First-principles data

HISS run on oxygen vacancy (V_O) close to the interface between amorphous SiO2 and amorphous InGaZnO4, 1.6 Å from interface 1 in a-SiO2, coordinated by 2 Si and 1 Zn (remark: one site in one model; shallow levels aren't counted) finished: Fermi-level-independent charge state in the band gap of amorphous InGaZnO4 = 2 e
HISS run on V_O with added Cl near the a-Al2O3/a-InGaZnO4 interface, 2.4 Å into the a-InGaZnO4 from interface 1 (remark: one site in one model; shallow levels aren't counted) finished: Fermi-level-independent charge state in the band gap of amorphous InGaZnO4 = 1 e